Calculated properties

SiO2 glass, one Ar atom / rev-vdW-DF2 on r2SCAN+rVV10 geometries (remark: not checked against measurements; a learned potential made the glass) / barrier to permeation (highest point of the easiest path through the glass, relative to the free gas, median over 5 cells): 1.24 eV / barrier to diffusion (highest point of the easiest path through the glass, relative to the lowest site, median over 5 cells): 1.39 eV